DFT results

AlZn<sub>2</sub>Mg<sub>3</sub>Y<sub>3</sub> [P-62m]; DFT (r2SCAN); volume 23 Å³ per atom
SrGeSe<sub>3</sub> [C2/m]; r2SCAN+rVV10; field gradient Vzz (Sr) 3.89 ×10²¹ V/m²; field gradient's asymmetry (Sr) 0.00; quadrupole coupling size (Sr) 28.7 MHz; highest NQR line (Sr) 4.78 MHz; field gradient Vzz (Ge) -6.31 ×10²¹ V/m²; field gradient's asymmetry (Ge) 0.93